formula  space group  system  functional  remark  result
cubic PtMn  Pm-3m  on the lattice of NiMn  r2SCAN meta-GGA  without LO-TO splitting  highest zone-center phonon 302 cm⁻¹
rhombohedral VNbCN  R-3m  -  HSE06 hybrid DFT  -  density of states within about 0.2 eV of the Fermi level 0.329 states/eV per atom
tetragonal In2STe2  I41md  -  DFT (PBEsol)  doubtful  static dielectric constant 10
HfPt2B2  I4/mmm  -  r2SCAN meta-GGA  -  volume 13 Å³ per atom
tetragonal YZnIn5  P4/mmm  -  PET-OMAD-S (machine-learned potential)  -  shear modulus (Hill average) 12.14 GPa; Young's modulus (Hill average) 33.96 GPa; elastic constant C11 64.73 GPa; elastic constant C12 50.11 GPa; elastic constant C13 51.46 GPa; elastic constant C33 68.57 GPa
monoclinic SrCaY2Au4Zn4  C2/m  -1.2% biaxial strain in the (001) plane  DFT (PBEsol)  doubtful: the average over energy may be far from the value at the Fermi level itself, and can even change the other way  density of states within about 0.4 eV of the Fermi level 0.618 states/eV per atom
tetragonal CsRbSr2P2  P4mm  -  PBEsol+D3  -  electron effective mass 0.26 electron masses
rhombohedral LiAuH2  R-3m  +3% uniaxial strain along [0001]  HSE06 hybrid DFT  -  theoretical band gap 0.9 eV
tetragonal AlBN2  P-4m2  +2% biaxial strain in the (001) plane  r2SCAN meta-GGA  -  volume 8 Å³ per atom
B2 NiMn  -  -  MEAM (force field)  without LO-TO splitting  highest zone-center phonon 311 cm⁻¹
monoclinic Au2N2C2SO  Pm  -  PBEsol+D3(BJ)  -  theoretical band gap 1.9 eV
tetragonal MgRuPd2  P4/mmm  -  PET-OMat-S (machine-learned potential)  -  bulk modulus 142 GPa
monoclinic MgZn2Se2Te  Cm  -  PET-OMat-S (machine-learned potential)  -  formation energy -0.8 eV per atom
rhombohedral Pd5Sn  R32  -  r2SCAN meta-GGA  -  resistivity from phonons at 300 K (in the basal plane) 7.335 μΩ cm; resistivity from phonons at 300 K (along c) 16.61 μΩ cm; electron-phonon coupling constant λ 0.177; electrons' mean free path at 300 K 13.14 nm
monoclinic CoPtCu10  C2/m  at 6 GPa  r2SCAN meta-GGA  -  lowest optical phonon at the zone centre (negative if imaginary) 101.3 cm⁻¹
tetragonal MgSc2Zn  P4mm  -  MACE-MPA-0 (machine-learned potential)  -  elastic constant C44 47.87 GPa; Poisson's ratio (Hill average) 0.253; longitudinal speed of sound in a polycrystal 5.065 km/s; transverse speed of sound in a polycrystal 2.913 km/s; elastic Debye temperature 348.0 K